SnNi₆Sr₂ [C2/m] by SG4 => calculated electronic band gap 0.00 eV
HfCu₂Tl₂Se₄ [C2/m] by DFT-r2SCAN => average volume per atom 23.5 Å³ per atom
Y2Rh3GaGe4 [P-4m2], In substituting for Ga, 1 in 4 by HISS => density of states within about 0.4 eV of the Fermi energy 0.329 states/eV per atom
AgAlS2 [P3m1], Pb substituting for Al, 1 in 9 by DFT-PBEsol => substitution energy E_sub 3.00 eV
ZrTeHI [R3m] by DFT (LDA) => bulk modulus B_0 40 GPa
In₃Pt₂La₃ [P6̄2m] by DFT-HSE06 => density of states within about 0.2 eV of the Fermi energy 0.575 states/eV per atom
Rh₃Ti₅ [P4/mmm], tantalum incorporated on the titanium sublattice (Ta_Ti) (site 1 of 3), 1 in every 20 substituted by DFT-r2SCAN => density of states within about 0.4 eV of the Fermi energy 0.797 states/eV per atom
scheelite-type calcium molybdate [I4₁/a], erbium incorporated on the molybdenum sublattice (Er_Mo), 1 in every 8 substituted by DD-RSH-CAM => calculated gap between the highest occupied and lowest unoccupied levels 2.113 eV, total magnetization of the cell 6 μB, largest atomic spin magnetic moment 2.981 μB
Ca3GaO [Pm-3m], Ge substituting for Ga, 1 in 8 by DFT-r2SCAN (remark: doubtful) => substitution energy E_sub -0.91 eV
α-UB₂C by rVV10+SOC (remark: doubtful: it includes the strain energy of another functional's geometry) => E_f -0.47 eV/atom
Ca4Cu [P-421c], Zn substituting for Cu, 25% Zn by DFT-r2SCAN => density of states within about 0.4 eV of the Fermi energy 0.875 states/eV per atom
Mg4ScRh5 [P4/mmm], (110) surface, 4.4 Å film by rMS-RPBEl (remark: doubtful: it includes the strain energy of another functional's geometry) => specific surface energy 1.56 J m-2
BiAg₁₂La₁₂Sb₁₁ [P31m] by DFT-r2SCAN => lattice parameter a 8.184 angstrom, cell parameter along the c axis 17.06 angstrom
GaInPAs [P4̄m2] by GW (G0W0@r²SCAN) => calculated maximum gap around the Fermi energy 1.288 eV, calculated gap between the highest occupied and lowest unoccupied levels 1.288 eV
MnNb₂Ta₂ [I4/mmm] by optB86b-vdW => density of states within about 0.4 eV of the Fermi energy 0.896 states/eV per atom
AlIrLu [P6̄2m] by DFT-r2SCAN => lattice parameter a 6.925 angstrom, cell parameter along the c axis 3.951 angstrom